Calculated properties

[PBEsol] BaNiSn (P213), (001) surface, 10.3 Å film: density of states within about 0.2 eV of the Fermi level = 0.648 states/eV per atom